one In atom on free-standing monolayer 1H-TaS2 with one S vacancy in the upper face, where it lands from below | rev-vdW-DF2 (remark: the same calculation in r2SCAN+rVV10 missed its lab check) | z (mid-plane of the sheet = 0): -3.65 Å
one niobium atom on an unsupported 1H-phase NbS2 monolayer with one sulfur vacancy on the upper side, adatom binding site reached from the lower side | rev-vdW-DF2 (remark: the same calculation in r2SCAN+rVV10 missed its lab check) | z (mid-plane of the sheet = 0): -2.29 Å